- CoCd₂MgO₄ [#156]: PBEsol+U (remark: not the ground state) total magnetic moment per atom 0.37 μ_B/atom
- Al₂FeMn [#123], uniaxial strain ∥ [100]: -1.5%: PBEsol average volume per atom 12.1 Å³ per atom
- Si₃C₂ [#8], uniaxial strain ∥ [010]: -1.6%: GFN1-xTB (tight binding) average volume per atom 13.0 Å³ per atom
- ordered In₁.₅Ga₀.₅O₃ [#146], +1.2% biaxial strain parallel to (0001): PET-OMAD-S (machine-learned potential) average volume per atom 12.1 Å³ per atom